* scandium sesquisulfide [Fddd, no. 70], La substituting for Sc (La_Sc) (site 2 of 2), on 1 of 16 sublattice sites: HISS computed widest gap near the Fermi level 2.565 eV, computed gap between filled and empty levels 2.565 eV [experiment: undoped Sc2S3 (Fddd): band gap 2.78 eV]
* ClFH₄K₆ [C2/m, no. 12]: HISS shear modulus (Hill average) 11.27 GPa, Young's modulus (Hill average) 27.58 GPa, highest zone-centre vibration of the computed cell 785.6 cm⁻¹, energy of mixing from K3H2F and K3H2Cl in the P-3m1 structure 14.00 meV/atom, Poisson's ratio (Hill average) 0.224, longitudinal speed of sound in a polycrystal 4.284 km/s
* RbK3Na2As2 [P3m1], (11-20) surface, 8.0 Å film: DFT (LDA) (remark: doubtful: it includes the strain energy of another functional's geometry) surface energy 0.4 J/m²
* Hf₂IrO₈W [Cmmm, no. 65]: DFT (r2SCAN) lattice constant a 6.641 Å, lattice constant b 6.667 Å, lattice constant c 6.432 Å
* CaNiSi₃ [I4mm, no. 107]: hybrid DFT (HSE06) computed band gap 0.0 eV
* ilmenite-type zinc metagermanate, Rh substituting for Ge (Rh_Ge), on 1 of 8 sublattice sites: PBE0 (remark: doubtful: the run may have ended in a false, metastable or unconverged electronic or spin state) computed widest gap near the Fermi level 2.864 eV, computed gap between filled and empty levels 0.000 eV, largest spin moment on one atom 0.530 μB
* PdRb₂SSe [Cmc2₁, no. 36]: hybrid DFT (HSE06) computed band gap 2.1 eV
* Cu4AlGa3O8 [C2/m]: DFT (PBEsol) energy of mixing from CuAlO2 and CuGaO2 in the P63/mmc structure 5.849 meV/atom
* HgSnSr [Cmc2₁, no. 36], Na substituting for Sr (Na_Sr), on 1 of 8 sublattice sites: r2SCAN+SOC density of states within about 0.4 eV of the Fermi level 0.172 states/eV per atom
* Mg4SiGeO8 [Pmc21]: rigid-ion Morse (force field) bulk modulus 117 GPa
* Ga₂NTi₃(001) slab [P4₁32, no. 213], 6.8 Å thin film: DFT (PBEsol) work function 3.8 eV
* NiSn(11-20) slab [P6₃/mmc, no. 194], 13.7 Å thin film: DFT (PBEsol) density of states within about 0.2 eV of the Fermi level 0.559 states/eV per atom